First-principles data

formula; symmetry; system; method; remark; surface formation energy [J m-2]
NaSnF2Cl; P21/m; (110) surface, 10.0 Å film; DFT (PBEsol); -; 0.27
BaAg₂Al₂; P4/nmm; (100) face, 9.2 Å film; WC; doubtful: it includes the strain energy of another functional's geometry; 0.92
NpB12; Fm-3m; (001) surface, 3.7 Å film; r2SCAN meta-GGA; -; 3.84
PdNiIn₂Bi; P3m1; (112̄0) face, 8.9 Å film; r2SCAN+rVV10; doubtful: it includes the strain energy of another functional's geometry; 0.91
Sc3Ag2Ga4; C2/m; (001) surface, 21.8 Å film; r2SCAN+rVV10; -; 1.34
RhSn₂; I4/mcm; (101) face, 4.2 Å film; DFT (PBEsol); -; 1.02
BaPt; P6₃/mmc; (112̄0) face, 7.5 Å film; SCAN+rVV10; -; 0.92
BaLa₃; R3̄m; (112̄0) face, 11.2 Å film; MS-B86bl; doubtful: it includes the strain energy of another functional's geometry; 0.57
VNiGe; P2₁/m; (010) face, 4.0 Å film; r2SCAN+rVV10; -; 2.27
IrIn₂; Fm3̄m; (110) face, 11.2 Å film; PET-OMat-S (machine-learned potential); -; 0.92
LaGa2Al4; Cmmm; (100) surface, 8.5 Å film; HSE06 hybrid DFT; doubtful: it includes the strain energy of another functional's geometry; 0.86
BaPtTeO₆; P312; (112̄0) face, 5.3 Å film; optPBE-vdW; doubtful: it includes the strain energy of another functional's geometry; 1.19
RbZnP; P-6m2; (11-20) surface, 12.2 Å film; HISS+SOC; doubtful: it includes the strain energy of another functional's geometry; 0.46
Sc₄ZrRu₅; P4/mmm; (110) face, 6.8 Å film; DFT (PBEsol); -; 2.24
PtAu3; R-3m; (11-20) surface, 7.1 Å film; r2SCAN+SOC; doubtful: it includes the strain energy of another functional's geometry; 1.39
LaPd₄In₂; I4/mmm; (101) face, 4.4 Å film; HSE06 hybrid DFT; doubtful: it includes the strain energy of another functional's geometry; 1.05